First-principles data

Task: estimate the LAK ΔSCF on r2SCAN geometries result for a Zn atom (neighbours O at 1.92, 1.93 and 1.95 Å; H at 1.68 Å; nearest metal In at 2.99 Å; 1.68 Å from the defect) at an O vacancy holding two H (charge 0; as two H on metals; the missing O was bonded to 2 In and 1 Zn; nearest metals Zn at 1.8 Å, In at 1.9 Å, In at 2.4 Å, In at 3.1 Å and Zn at 3.6 Å) in non-crystalline In-Zn oxide of metal composition In:Zn = 1:2 (remark: not checked against measurements; a learned potential made the glass).
Answer: Zn 2p BE shift vs. mean Zn BE of the defect-free film 0.31 eV